PBEsol, with HSE06's band energies gives wurtzite beryllium monoxide (P6_3mc, #186) (carriers: holes) a density of states effective mass m*_d of holes from HSE06 bands of 2.10 mₑ.